* the reaction SiH2Cl2* → SiH2Cl* + Cl* on Co/Si-terminated CoSi(100) precovered with 13.7 Si per nm², 1.17 nm² cell: rev-vdW-DF2 silicon-chlorine distance in the activated complex (bond being broken) 2.31 Å, rigid-slab imaginary frequency at the first-order saddle point, given as a positive number 131 cm^-1, Q_ads^TS (Bader, net) -0.25 e, ΔZPE‡ (forward) -0.03 eV
* reaction Si2Cl6* → SiCl2SiCl3* + Cl* on Si-terminated tetragonal MoSi2(112) precovered with 3.0 (Cp) per nm², 1.65 nm² cell: rev-vdW-DF2 (remark: the layer rearranges into a higher form than its reference, and a lower one may exist; the search may have missed a lower arrangement of the layer) silicon-chlorine distance in the activated complex (bond being broken) 2.70 Å, rigid-slab imaginary frequency at the first-order saddle point, given as a positive number 57 cm^-1, Q_ads^TS (Bader, net) -0.80 e, ΔZPE‡ (forward) -0.05 eV
* the reaction Si2Cl6* → SiCl2SiCl3* + Cl* on Ni/Si-terminated NiSi(111) precovered with 1.3 iPr-amd per nm², 1.54 nm² cell, iPr-amd: N,N'-diisopropylacetamidinate: rev-vdW-DF2 silicon-chlorine distance in the activated complex (bond being broken) 2.48 Å, rigid-slab imaginary frequency at the first-order saddle point, given as a positive number 141 cm^-1, Q_ads^TS (Bader, net) -0.73 e, ΔZPE‡ (forward) -0.05 eV
* Si₂Cl₆* dissociation to SiCl₂SiCl₃* + Cl* on the (111) face of Si-terminated CoSi₂ carrying 0.7 diisopropyl-diazabutadiene per nm², 1.49 nm² cell, iPr-dad: 1,4-diisopropyl-1,4-diazabutadiene: rev-vdW-DF2 silicon-chlorine distance in the activated complex (bond being broken) 2.16 Å, rigid-slab imaginary frequency at the first-order saddle point, given as a positive number 88 cm^-1, Q_ads^TS (Bader, net) -0.45 e, ΔZPE‡ (forward) -0.02 eV
* dissociation SiHCl₃* → SiHCl₂* + Cl* on the Ni-terminated δ-Ni₂Si(100) surface (axis setting b < a < c) precovered with 22.9 Ni atoms per nm², 1.05 nm² cell: rev-vdW-DF2 (remark: the saddle is mainly another motion than the bond's breaking) silicon-chlorine distance in the activated complex (bond being broken) 2.08 Å, rigid-slab imaginary frequency at the first-order saddle point, given as a positive number 87 cm^-1, Q_ads^TS (Bader, net) -0.07 e, ΔZPE‡ (forward) 0.00 eV
* the reaction SiCl2* → SiCl* + Cl* on Si-terminated HfSi(210) (axes b < c < a): rev-vdW-DF2 silicon-chlorine distance in the activated complex (bond being broken) 2.88 Å, rigid-slab imaginary frequency at the first-order saddle point, given as a positive number 74 cm^-1, Q_ads^TS (Bader, net) -0.92 e, ΔZPE‡ (forward) -0.01 eV
* SiH₃Cl* scission to SiH₃* + Cl* on Si-terminated IrSi (011) (axis convention b < a < c) precovered by 5.1 F nm⁻², 1.57 nm² cell: rev-vdW-DF2 silicon-chlorine distance in the activated complex (bond being broken) 2.59 Å, rigid-slab imaginary frequency at the first-order saddle point, given as a positive number 135 cm^-1, Q_ads^TS (Bader, net) 0.09 e, ΔZPE‡ (forward) 0.01 eV